* In1 La1 Ni1 (space group P31m, No. 157): r2SCAN meta-GGA average DOS within approximately ±0.4 eV of the Fermi level 0.692 states/eV per atom
* NbMoAs2 (space group Pc): r²SCAN+SOC atomic volume 16.8 A^3/atom
* Ge1 Sn1 (space group P-1, No. 2), neutral Ge monovacancy (site 3 of 3), 24-atom cell, Ge-rich: DFT (PBEsol) formation enthalpy 1.57 eV
* Ba2PdGe, (11-20) film, about 9 Å thick (on the ordered crystal's own axes), with Pt for the outermost Pd: r2SCAN meta-GGA WF 2.56 eV
* Mg3 Pd2 Pt1 Zn3 (space group P-62m, No. 189), neutral Zn on the Pd site, 27-atom cell: DFT (PBEsol) average DOS within approximately ±0.4 eV of the Fermi level 0.346 states/eV per atom
* AgIn5 (space group I4/mcm), Sn substituting for In (9-fold site), 1 in 20: SevenNet-l3i5 (machine-learned potential) substitution energy 0.10 eV
* B6 Ca1 W2 (space group Immm, No. 71), neutral Ca on the W site, 27-atom cell, from the pure elements: HSE06 hybrid DFT (remark: doubtful: it includes the strain energy of another functional's geometry) formation enthalpy 3.97 eV
* Fe1 In4 Ir5(110) slab (space group P4/mmm, No. 123), 8.5 Å film: DFT (PBEsol) average DOS within approximately ±0.2 eV of the Fermi level 0.814 states/eV per atom, spin polarization near the Fermi level -5.10 %, maximum local spin moment 3.019 μB